Computed values

CH3N(CH2)NH2 adsorbed on Ni(111)
functional: rev-vdW-DF2
d(C_ads–Ni_surf), shortest: 1.95 Å
d(N_ads–Ni_surf), shortest: 2.01 Å
longest intra-adsorbate C-N bond length: 1.48 Å
nitrogen–nitrogen bond length in the adsorbate: 1.46 Å